Simulation summary

InAs (space group F-43m) doped with 6.6×10²⁰ cm⁻³ Cd occupying 3.7% of the In sublattice, regular array of uncharged dopant atoms, r2SCAN+rVV10-optimized cell of the undoped host, spin-orbit effects omitted
functional: r²SCAN
remark: the same calculation in HSE06 missed its lab check
absorption-edge blueshift: 0.416 eV
m*_opt (holes): 0.486 mₑ
plasma energy E_p without background dielectric screening: 1.37 eV

am-InGaZnO4, Ga atom (bonded to 4 O; 3.02 Å from the defect) at interstitial H (charge +1; as a hydroxyl; nearest metals In at 2.6 Å, Ga at 2.7 Å, Zn at 2.7 Å, Zn at 2.8 Å and Ga at 3.0 Å)
functional: HSE06 on r2SCAN geometries
remark: such values missed their lab check; a learned potential made the glass
nuclear quadrupole coupling constant C_Q of ⁷¹Ga: 24.8 MHz

3C-SiC (F-43m) containing 3.0×10²¹ cm⁻³ of substitutional B_Si (6.25% of the Si sublattice), neutral dopants in a periodic supercell, undoped r2SCAN lattice parameters, without SOC
functional: r²SCAN
remark: not checked against measurements
rigid-band Fermi energy measured downward from the valence band edge of the dopant-free host at matched hole density: 0.263 eV
Fermi-level DOS of the undoped crystal in the rigid-band approximation (RBA) at the same hole density p: 1.6e+22 per eV per cm³

MoCl5 adsorption on diamond(100)-(2 × 1) with both dimer atoms each bearing one H, undissociated, 0.99 molecules/nm²
functional: rev-vdW-DF2//r2SCAN+rVV10
remark: not checked against measurements; the gap nearly closes, so it's sensitive to the cell and method
E_ad (negative values indicate attraction to the surface): -0.60 eV

2H-molybdenum disulfide (P63/mmc, no. 194), K atom occupying a Mo lattice site
functional: HSE
remark: not converged with the cell's size; a lower state may be missing
charge-state transition level (1-/2-) referenced to the VBM: 0.65 eV
charge-state transition level (1-/2-) under the CBM: 0.80 eV

the gas-phase reaction CH3CH(CH3)CH2CH(CH3)CH3 → CH3CH(CH2)CH3 + CH3CHCH3
functional: PBE0-D3(BJ)
ΔH_r(T = 298 K): 343.3 kJ mol⁻¹
ΔS_rxn (298 K, 1 bar): 216 J/(mol K)

AlMe3 adsorbed on dried amorphous SiO2, with strained, exposed Si and 1.4 free OH per nm², undissociated, 0.69 molecules/nm²
functional: ωB97M-V//r2SCAN+rVV10
remark: the same calculation in r2SCAN+rVV10 missed its lab check; partly dissociated, with a bond stretched by over 18%; one small patch, and a learned potential made the glass; counts from the monomer, though the vapour can be largely dimers; the surface is metastable, as it has a lower form; at best metastable, as a reacted form is lower in r2SCAN+rVV10
E_ad (negative values indicate attraction to the surface): -1.48 eV

monoclinic hafnium oxide (P21/c, no. 14), P atom occupying a Hf lattice site, charge state -1, P relaxed off-center
functional: r²SCAN
d(P–O) for the 7th closest O atom among the neighbours of P and of its initial site: 2.81 Å
k_stretch(P–O) for the 7th closest O to P among those adjacent to it or to its initial site: -0.3 eV/Å²

unimolecular gas-phase decomposition of SbO(OH) to SbO + OH
functional: r2SCAN-D4//ωB97X-D3(BJ)
remark: not checked against measurements
0 K bond dissociation energy: 3.63 eV

tetragonal Hf0.5Zr0.5O2 (P42/nmc), lattice-matched to the polar phase's (001) plane under -3% biaxial strain, own minimum-energy orientation, cation disorder from a single Hf16Zr16O64 SQS
functional: r2SCAN+rVV10
remark: not checked against measurements
short lattice constant of the pseudocubic cell: 4.889 Å
second-longest pseudocubic lattice parameter: 5.093 Å
longest pseudocubic lattice constant: 5.235 Å

seventh transition state in the aqueous cleavage of the Si-N bond of Si(NH2)2(OH)-NHSiH3 (a cluster model of silicon nitride) by acetic acid, 3 further explicit waters, etchant at 1 mol/L, associative path; at this point: Si-N breaks
functional: B3LYP-D4/C-PCM
length of the Si–N bond to the leaving group: 2.494 Å
abs(ν_imag): 104 cm-1

gaseous CoO2⁻, quintet, anion of: cobalt dioxide
functional: PBE0-D3(BJ)//ωB97X-D3(BJ)
remark: the triplet is spin-contaminated, so the true gap may differ much
E_el(S = 1) − E_el(S = 2): 0.46 eV

SiF3I adsorbed on Si-terminated Mo3Si(110)
functional: RPBE//rev-vdW-DF2
remark: the same calculation in rev-vdW-DF2 missed its lab check
adsorption energy, with more negative values meaning stronger binding: 0.18 eV
formation energy relative to HF(g), SiH4(g), HI(g) and H2(g): -3.80 eV

sapphire (alumina), Ge atom occupying an Al lattice site, charge state +1, free-carrier scattering neglected, directionally averaged
functional: r2SCAN + T-matrix and Boltzmann transport
remark: this method missed its lab check on dopants that give free carriers; the defect's scattering is probably a little low
critical defect concentration for a 10% drop in κ_L at 300 K: 7e+19 cm^-3

substrate-free film of 10 cation layers cut parallel to (0001) from a wurtzite-type AlN crystal (P63mc), 2×2 surface unit cell, area 33 Å², 3 F⁻ added to the positively charged face and an equal number of H⁺ to the negatively charged face
functional: r2SCAN+rVV10
remark: not checked against measurements
effective coordination number (ECN) in cation layer 1, counting from the positively polarised face: 3.8
effective coordination number (ECN) in cation layer 2, counting from the positively polarised face: 4.0
effective coordination number (ECN) in cation layer 3, counting from the positively polarised face: 4.0
effective coordination number (ECN) in cation layer 4, counting from the positively polarised face: 4.0
effective coordination number (ECN) in cation layer 5, counting from the positively polarised face: 4.0
effective coordination number (ECN) in cation layer 6, counting from the positively polarised face: 4.0

gas-phase reaction Al(CH3CH(CH3)O)(CH3)2 + Si(OH)(OSiH3)3 → Al(OSi(OSiH3)3)(CH3CH(CH3)O)(CH3) + CH4, second reactant: a molecular model of a lone silanol; surface modeled: silica
functional: PBE0-D3(BJ)//ωB97X-D3(BJ)
remark: not checked against measurements; the new group bends back onto the metal, which a surface may not allow
ΔH_r(T = 298 K): -177.0 kJ mol⁻¹